We ran HSE06 on Be2SiGePSbAs2 (P1) (remark: doubtful: it includes the strain energy of another functional's geometry) and found that its energy of mixing from Be2Ge2PSbAs2 and Be2Si2PSbAs2 in the P1 structure is -1.450 meV/atom.